## Sr$_3$Pd$_6$PtB$_2$ [R-3m]
r²SCAN results
mean atomic volume: 17.5 Å^3/atom

## Sc$_4$PtAgAu$_2$ [R-3m]
r²SCAN results
mean atomic volume: 19.1 Å^3/atom

## Pb$_3$Te$_2$At$_2$ [C2/m]
r²SCAN+rVV10 results
mean atomic volume: 39.5 Å^3/atom

## Mn5Ru [C2/m]
r²SCAN results
mean atomic volume: 14.1 Å^3/atom

## Li$_5$V$_7$O$_{12}$ [P1]
r²SCAN+U results
mean atomic volume: 8.9 Å^3/atom

## Y$_3$ZnGe$_2$ [Pnma]
r²SCAN results
mean atomic volume: 23.2 Å^3/atom

## monoclinic YMn₂PaO₈ [No. 5]
r²SCAN+U results
mean atomic volume: 11.3 Å^3/atom

## YIrAl$_4$Si$_2$ [P4/mmm]
r²SCAN results
mean atomic volume: 17.7 Å^3/atom